{"compound": "amorphous In-Ga-O with In:Ga = 3:1", "system": "In atom (with a share of the trapped electrons; neighbours O at 2.08, 2.18 and 2.24 Å; nearest metal In at 2.97 Å; 1.56 Å from the defect) at an O vacancy (charge 0; the missing O was bonded to 3 In; nearest metals In at 1.6 Å, In at 2.2 Å, In at 2.6 Å, In at 2.8 Å and Ga at 3.0 Å)", "method": "r²SCAN", "remark": "not checked against measurements; a learned potential made the glass; with the core hole its sign may differ", "initial-state indium 1s core-electron binding energy minus its mean value in the film without defects [eV]": 0.53, "ΔE_B(In 1s, initial state) with respect to the same site in the defect-free cell [eV]": 0.16}
{"compound": "single Al adatom at an A step (with a square microfacet) of Mg(0001)", "method": "transition-state theory on r²SCAN+rVV10", "remark": "this method missed its lab check on barriers; the adatom is metastable, as it's lower once it enters or rearranges the surface; the prefactor is assumed, and may be tenfold off; only a scale, as the barrier is under 3 kT", "exchange rate per path for step descent at 250 °C [s⁻¹]": 2.3e+11, "exchange rate per path for step descent at 400 °C [s⁻¹]": 3.9e+11}
{"compound": "a free-standing (111) film of 5 cation layers cut from polar orthorhombic (Pca21) HfO2", "system": "polar axis c, with 1 × (3 O replaced by 2 N) on each face per 45 Å² cell", "method": "one-shot HSE06 on r²SCAN+rVV10 orbitals and geometries", "remark": "not checked against measurements", "change in ionization potential relative to the bare film (from the bulk VBM, averaged over both surfaces) [eV]": -0.79}
{"compound": "fluorinated (-111) surface of monoclinic ZrO₂ with 18.0 F atoms per nm²", "system": "reaction Zr(tfac)* + F* + Htfac(g) → Zr(tfac)2* + HF(g) (tfac = trifluoroacetylacetonate) at a top Zr atom (originally bonded to 6 F; already out on the surface, 6.4 Å from its lattice site), rebuilt surface, 1.33 nm² simulation cell", "method": "HSE06-D3(BJ)//r²SCAN+rVV10", "remark": "not checked against measurements; crowded by its periodic images; the surface has many rebuilt forms, and lower ones may exist; the surface is metastable, as it has a lower form", "energy of reaction for ligand uptake [eV]": -0.59}